Computed values

bare TiN(100), reaction [C4H9O3P]H* + MoO2Cl2 → [C4H9O3P]MoO2Cl* + HCl at a full inhibitor layer of butylphosphonic acid (bound by BuPO3H2 → PC4H10O3* + ½ H2; 5.6 per nm²), less one molecule per cell,, 1.78 nm² cell, gas at 10 Pa | transition-state theory on optB88-vdW//r²SCAN+rVV10 (remark: not checked against measurements; from a constrained structure, not a true saddle; the top may be a constrained point on the way into the layer; with estimated vibrations) | log10(k_rev/s⁻¹) at 400 °C 11.1 | log10 of the reactive sticking probability at 400 °C -5.6
Au substituting for Ti in amorphous TiN, sample mean, one value per site | DFT (r2SCAN) (remark: not checked against measurements; a learned potential made the glass; some hops differ from the host atom's; other atoms move most in some hops; some hops don't start from their lowest state; sites were chosen for an easy hop of the host's atom) | Q − Q_self for the vacancy hop, with Ti as the self-diffusing atom (barrier difference less binding) -1.04 eV